First-principles data

r2SCAN molecular dynamics run on bare Ru(0001) slab, one impact of a neutral 25 eV Cl atom, incident along the normal, aimed at a point 0.1 Å from the highest Ru atom, on a line that passes 0.10 Å from Ru at the top and 1.48 Å from Ru 2.0 Å below the top, slab at 0 K, depths below the host's highest atom, negative above it (remark: one trajectory, not a mean) finished: E_kin of the slab at 38.6 fs = 9.45 eV, E_kin of the slab at 81.4 fs = 6.32 eV, E_kin of the slab at 123.4 fs = 4.20 eV